| Formula | Case | Functional | Remark | Result |
|---|---|---|---|---|
| unpassivated silicon (100) in the p(2×2) tilted-dimer structure | surface Si atom (bonded to 3 Si, and to W of the adsorbate; 0.2 Å below the adsorbate-free surface's top heavy atom; one of 2 alike) beside reacted WCl5 (split into Cl3W (on Si) and 2 × Cl (on Si)), adsorbed at a surface density of 0.85 × 10¹⁴ per cm² | PBEsol ΔSCF on r2SCAN+rVV10 geometries | its lab check passed, but had no case like this; other products may be lower | Si 2p3/2 BE (vs. E_vac of the adsorbate-free surface, one-point calibration to experiment) 104.32 eV; Si 2p3/2 CLS relative to the substrate component -0.02 eV |
| bare β-Si3N4 (10-10) surface | surface Si atom (bonded to 3 N, and to O of the adsorbate; 0.3 Å above the adsorbate-free surface's top heavy atom) beside intact adsorbed EtOH, adsorbed at a surface density of 0.76 × 10¹⁴ per cm² | PBEsol ΔSCF on r2SCAN+rVV10 geometries | its lab check passed, but had no case like this; a bond of the surface opens | Si 2p3/2 BE (vs. E_vac of the adsorbate-free surface, one-point calibration to experiment) 108.24 eV; Si 2p3/2 CLS relative to the substrate component 0.97 eV |
| Si0.5Ge0.5(100)-(2×1), with one Cl on each dimer atom | surface Si atom (bonded to Cl and Ge, and to F and Cl of the adsorbate; 0.1 Å above the adsorbate-free surface's top heavy atom) beside reacted ClF3 (split into Cl (on Si) and 3 × F (on Si)), coverage 0.82 per nm² | r2SCAN ΔSCF on r2SCAN+rVV10 geometries | one random arrangement of the alloy; other products may be lower | Si 2p3/2 BE (vs. E_vac of the adsorbate-free surface, one-point calibration to experiment) 108.16 eV; Si 2p3/2 CLS relative to the substrate component 2.85 eV; Si 2p3/2 core-level shift excluding final-state screening, relative to the same line of the substrate 1.62 eV; screening component of the substrate-referenced silicon 2p3/2 binding-energy shift 1.23 eV |
| bare Mo(110) | Si atom (bonded to 3 H, and to 3 Mo of the surface) of intact adsorbed SiH3, coverage 0.89 per nm² | RPBE ΔSCF on r2SCAN+rVV10 geometries | its lab check passed, but had no case like this; at best metastable, as a reacted form is lower | Si 2p3/2 core-level binding energy relative to E_F (calibrated against one experimental peak) 99.73 eV |